Calculated properties

At the HSE06 on r²SCAN geometries level, an O atom (neighbours Ga at 1.90 Å (which has 4 O), Zn at 2.04 Å (4 O), Ga at 2.08 Å (5 O), Zn at 2.09 Å (3 O); 2.98 Å from the defect) at an O vacancy holding one H (charge 0; as H on metal; the missing O was bonded to 4 Zn; nearest metals Zn at 1.5 Å, Zn at 1.6 Å, Zn at 1.8 Å, Zn at 2.4 Å and Zn at 3.5 Å) in amorphous ternary oxide containing gallium and zinc in a mole ratio of 1 to 2 (remark: not checked against measurements; a learned potential made the glass; this form is never the stable one in HSE06) shows an isotropic ¹⁷O hyperfine coupling of -51.9 MHz, a principal ¹⁷O hyperfine value (smallest in size) of -43.1 MHz, a principal ¹⁷O hyperfine value (middle in size) of -43.3 MHz and a principal ¹⁷O hyperfine value (largest in size) of -69.2 MHz. At the LAK on r²SCAN geometries level, an O atom (neighbours Ga at 1.83 Å (which has 4 O), Zn at 1.93 Å (4 O), In at 2.14 Å (4 O); 2.96 Å from the defect) at an O vacancy holding one H (charge 0; as H on metal; the missing O was bonded to 2 In and 2 Zn; nearest metals Zn at 1.7 Å, Zn at 1.8 Å, Ga at 2.7 Å, In at 2.7 Å and Ga at 3.3 Å) in amorphous InGaZnO$_{4}$ cooled from the melt at 270 K/ps (remark: not checked against measurements; a learned potential made the glass; it may ionize in a larger cell; this form is never the stable one in HSE06) shows an isotropic ¹⁷O hyperfine coupling of -127 MHz, a principal ¹⁷O hyperfine value (smallest in size) of -111 MHz, a principal ¹⁷O hyperfine value (middle in size) of -112 MHz and a principal ¹⁷O hyperfine value (largest in size) of -159 MHz.